First-principles data

We ran r2SCAN+rVV10 on tetragonal Gd₂Ti₂O₅Te₂ (space group I4/mmm) and found that its V/N is 18.0 Å^3/atom.
When LaY3Se6 (space group P21/m) is calculated with r2SCAN+rVV10 shifted to the HSE06 gap, the refractive index n (λ → ∞) is 2.66, the high-frequency dielectric constant is 7.05, the index of refraction at 589 nm is 2.95, the optical anisotropy Δn in the long-wavelength limit is 0.023, the refractive-index anisotropy at 589 nm is 0.049 and the photon energy at which the direct absorption coefficient reaches 1 μm⁻¹ is 2.11 eV.